DFT results

r²SCAN predicts that calcia (CaO) (Fm3̄m) has a volume per atom of 14.4 Å3/atom.

r²SCAN predicts that Ti4SiB6 (P-6m2) has a volume per atom of 9.8 Å3/atom.

r2SCAN+rVV10 predicts that thallium tantalum selenide (Tl₃TaSe₄) (I4̄3m) has a volume per atom of 30.6 Å3/atom.

r²SCAN predicts that ordered Ge₀.₁₂₅Si₀.₈₇₅ (P4̄3m) has a volume per atom of 20.4 Å3/atom.

r2SCAN+U predicts that Y₄MnFe₇O₂₀ (P2) has a volume per atom of 11.2 Å3/atom.

HSE06 predicts that orthorhombic bismuth metasilicate (Cmc2₁) has a volume per atom of 14.1 Å3/atom.

r2SCAN+rVV10 predicts that SrNiCu (Imma) has a volume per atom of 17.3 Å3/atom.

r²SCAN gives ZnAlCrO₄ (P4₁22) a volume per atom of 9.8 Å3/atom.